{"compound": "Hg2O", "space_group": "Pccn, No. 56", "method": "the learned potential PET-MAD, at its own relaxed structure and not DFT's", "average atomic volume at the MLIP-relaxed geometry [Å³/atom]": 21.55, "formation energy (MLIP relaxation, no DFT) [eV atom⁻¹]": -0.241, "ML-predicted energy above hull at the ML-relaxed geometry [meV per atom]": 29}
{"compound": "V3O4", "space_group": "P-1, No. 2", "method": "r2SCAN+U", "heat of formation [eV atom⁻¹]": -2.39}
{"compound": "Bi2GaTe3Cl3", "space_group": "P31m, No. 157", "method": "HSE06 hybrid DFT", "theoretical direct gap Eg^dir [eV]": 2.36, "theoretical energy gap including spin-orbit interaction [eV]": 1.47}
{"compound": "Li11N4", "space_group": "Pm, No. 6", "method": "r2SCAN meta-GGA", "theoretical E_gap [eV]": 0.00}
{"compound": "Rb2PdUO5", "space_group": "P4/mmm", "method": "r2SCAN+rVV10", "heat of formation [eV atom⁻¹]": -2.32}
{"compound": "LiCa2Ir3", "space_group": "P63/mmc, No. 194", "method": "r2SCAN meta-GGA", "remark": "the magnetic order is undecided", "site magnetic moment (max.) [μ_B]": 0.49, "volume magnetization μ0M [T]": 0.14, "modulus of the electron spin polarization P(EF) [%]": 31, "lowest energy among non-FM spin configurations, referenced to FM [meV per magnetic atom]": 1.5}
{"compound": "PtTeCl", "space_group": "C2/m, No. 12", "method": "HSE06 hybrid DFT", "theoretical E_gap [eV]": 1.76}
{"compound": "TaNbO4I2", "space_group": "P21/m, No. 11", "method": "r2SCAN meta-GGA", "theoretical direct gap Eg^dir [eV]": 1.16}
{"compound": "Na4LiF5", "space_group": "R-3m, No. 166", "method": "DD-r2SCANH", "Eg^dir − Eg (DD-r2SCANH) [eV]": 0.00}
{"compound": "Li3TlO3", "space_group": "P21/c, No. 14", "method": "HSEsol", "heat of formation [eV atom⁻¹]": -1.49}
{"compound": "GeO2", "space_group": "P-31m", "method": "rev-vdW-DF2", "magnetic moment [μB per atom]": 0.00}
{"compound": "SmRu2Si2", "space_group": "I4/mmm, No. 139", "method": "GGA-PBE", "remark": "4f moments left out", "magnetic moment [μB per atom]": 0.00}
{"compound": "Mn2TiMoO6", "space_group": "P1, No. 1", "method": "r2SCAN+U", "magnetic moment [μB per atom]": 0.00}
{"compound": "ErFe2B2", "space_group": "I4/mmm, No. 139", "method": "GGA-PBE", "shear elastic modulus [GPa]": 88.3, "Young's modulus [GPa]": 214}
{"compound": "ScBe3As3", "space_group": "P63/mmc, No. 194", "method": "r2SCAN meta-GGA", "magnetic moment [μB per atom]": 0.00}
{"compound": "Li2(N3)Cl", "space_group": "Pmn21, No. 31", "method": "GGA-PBE", "bulk modulus [GPa]": 14}
{"compound": "MoTcF7", "space_group": "Cmmm, No. 65", "method": "r2SCAN+U", "heat of formation [eV atom⁻¹]": -2.52}
{"compound": "Li3Ca4Al2H9", "space_group": "I4mm, No. 107", "method": "r2SCAN meta-GGA", "magnetic moment [μB per atom]": 0.00}
{"compound": "BaTaPN4", "space_group": "I-4, No. 82", "method": "HSE06 hybrid DFT", "theoretical E_gap [eV]": 3.69}
{"compound": "Na2CoH5", "space_group": "P4/mmm, No. 123", "method": "HSE06 hybrid DFT", "theoretical direct gap Eg^dir [eV]": 2.80}
{"compound": "WMoOBr3Cl4", "space_group": "P1", "method": "r2SCAN+rVV10", "volume [Å³/atom]": 29.0}
{"compound": "Hg5O3Br", "space_group": "P-1, No. 2", "method": "r2SCAN+rVV10", "magnetic moment [μB per atom]": 0.00}
{"compound": "Ca2PoI2", "space_group": "R-3m, No. 166", "method": "rev-vdW-DF2", "volume [Å³/atom]": 37.8}
{"compound": "SrBiO2Cl", "space_group": "Cmcm, No. 63", "method": "r2SCAN+rVV10", "crystallographic density Dx [g/cm^3]": 6.19, "E_hull (compound itself excluded from the hull) [meV per atom]": -56, "energy of cohesion [eV atom⁻¹]": 4.60}
{"compound": "SmMo2SiC", "space_group": "Cmcm", "method": "GGA-PBE", "crystallographic density Dx [g/cm^3]": 7.63, "E_hull (compound itself excluded from the hull) [meV per atom]": 0, "total DOS at the Fermi energy [per eV per atom]": 0.50}
{"compound": "Zn2NI", "space_group": "Pnma, No. 62", "method": "GGA-PBE", "volume [Å³/atom]": 20.4}
{"compound": "Na2MnO2", "space_group": "Immm", "method": "r2SCANh", "magnetic moment [μB per atom]": 0.00}
{"compound": "VP2O7", "space_group": "Fdd2, No. 43", "method": "GGA-PBE", "crystallographic density Dx [g/cm^3]": 2.75, "E_hull (compound itself excluded from the hull) [meV per atom]": 20, "energy of cohesion [eV atom⁻¹]": 5.60}
{"compound": "ScCo2Zn", "space_group": "Fm-3m, No. 225", "method": "r2SCAN meta-GGA", "magnetic moment [μB per atom]": 0.00}
{"compound": "K2PbO3", "space_group": "P63/mcm, No. 193", "method": "r2SCAN meta-GGA", "magnetic moment [μB per atom]": 0.00}
{"compound": "K2ZnI4", "space_group": "P21, No. 4", "method": "r2SCAN+rVV10", "heat of formation [eV atom⁻¹]": -1.27}
{"compound": "LuAgSe2", "space_group": "I41md, No. 109", "method": "r2SCAN+rVV10", "heat of formation [eV atom⁻¹]": -1.33}